DFT (r2SCAN) gives Mg5Al6O14 (space group Pmma) a compression modulus of 182 GPa.